## Cu3NaO2 [P-3m1, No. 164]
AM05 results
volume: 15 Å³ per atom

## As5SbY3Zr3 [Cm, No. 8]
PET-MAD-S 1.6 (machine-learned potential) results
volume: 23 Å³ per atom

## Ba2H7Re [Cm, No. 8]
WC results
volume: 14 Å³ per atom

## LaNaSe4Sr2 [P2/m, No. 10]
LDA results
electron band mass: 0.43 m₀

## PdPtTa10 [C2/m, No. 12]
r²SCAN results
formation enthalpy: -0.2 eV per atom

## Ga3In3P4Sb2 [P3m1, No. 156], +1.5% shear strain between [11-20] and [1-100]
r²SCAN results
avg. NN distance rNN: 2.494 Å
minimum first-shell distance around Ga: 2.357 Å
distance from gallium to the furthest atom in its first coordination sphere: 2.654 Å

## AgAu6CuSc4 [I4mm, No. 107]
r²SCAN results
remark: without LO-TO splitting
top zone-centre optical mode: 242 1/cm

## TaTi2C3 [P4/nmm]
HSE06 results
calculated electronic band gap: 0.0 eV

## O4Y2Zn [Fd-3m, No. 227]
HSE06 results
calculated Eg (direct): 4.252 eV

## TaW [Fd-3m, No. 227]
PBEsol results
volume: 16 Å³ per atom

## Pb2Si [P3m1]
PBEsol results
wavenumber of the lowest-lying optical phonon at the Brillouin zone centre (negative if imaginary): 18.42 1/cm

## 1T-GeI2, +1.5% biaxial strain in the (0001) plane, other dimensions held
rVV10 results
strain energy: 2.673 meV atom⁻¹
half-trace of the in-plane stress tensor (compression negative): 0.755 GPa

## ZrCu2Cd [Fm-3m], on the lattice of ZrCu2Ga
r²SCAN results
density of states N(E) averaged over approximately EF ± 0.2 eV: 0.313 states/eV per atom
average Fermi velocity: 6.032 10⁵ m/s

## Cu2InRh [I-4m2, No. 119]
MACE-MPA-0 (machine-learned potential) results
wavenumber of the lowest-lying optical phonon at the Brillouin zone centre (negative if imaginary): 117.0 1/cm

## AgCoS2 [R-3m, No. 166]
HSE06 results
calculated electronic band gap: 1.3 eV

## BiMoN3 [Cmcm, No. 63], on the lattice of YMoN3
PBEsol results
calculated Eg (direct): 1.233 eV

## C3Mo3Ta2V [P3m1, No. 156]
r²SCAN results
room-temperature resistivity: 32 uOhm cm

## Mg2CdZn3Te6 [P3m1], +2.4% biaxial strain in the (0001) plane, other dimensions held
r²SCAN results
strain energy: 10.69 meV atom⁻¹
half-trace of the in-plane stress tensor (compression negative): 2.157 GPa

## Al4FeMn3 [P4/mmm, No. 123]
vdW-DF-C09 results
net spin moment: 0.8 μ_B/atom

## Pt3Cd [Pm-3m], -0.8% biaxial strain in the (001) plane
LDA results
volume: 15 Å³ per atom

## Hf2CrN [Immm], on the lattice of Hf2TiN
HSE06 results
net spin moment: 0.6 μ_B/atom

## NaAg4Cl5 [I4/mmm], -0.75% uniaxial strain along [001]
HSE06 results
wavenumber of the lowest-lying optical phonon at the Brillouin zone centre (negative if imaginary): 24.78 1/cm

## CoPS [Pmn21], -1% uniaxial strain along [100]
revTPSS results
strain energy: 0.965 meV atom⁻¹
uniaxial stress (tension positive): -2.292 GPa

## Ag2AlBSeTe3 [P1, No. 1]
PBEsol results
volumetric mass density: 5.894 g cm⁻³
avg. NN distance rNN: 2.339 Å
lattice constant a: 5.984 Å
lattice parameter b: 6.082 Å
cell length c: 6.936 Å
average Se nearest-neighbor distance: 2.070 Å

## As3PdZr2 [P-4m2, No. 115]
PBEsol results
remark: without LO-TO splitting
top zone-centre optical mode: 237 1/cm

## Al6As3GaP4 [R3m, No. 160], -2% biaxial strain in the (11-20) plane
PET-OMat-S (machine-learned potential) results
strain energy: 8.966 meV atom⁻¹
half-trace of the in-plane stress tensor (compression negative): -3.263 GPa

## Eu4MgSe2Te3 [R3m, No. 160]
r²SCAN results
net spin moment: 2.8 μ_B/atom

## K5ORbTe2 [I4mm, No. 107]
r²SCAN results
ε(0): 9

## BaMg2O3 [P-3m1]
r²SCAN results
formation enthalpy: -2.6 eV per atom

## In2Ga4PAs5 [Pmm2], -3.6% uniaxial strain along [001]
PBEsol results
remark: without LO-TO splitting
top zone-centre optical mode: 359 1/cm

## ordered Mg0.2Cd0.4Hg0.4O [P1, No. 1]
PBEsol results
elastic-constant Debye temperature TD: 177.3 K

## BaCoCu2O4 [P4/mmm, No. 123]
optB86b-vdW results
net spin moment: 0.2 μ_B/atom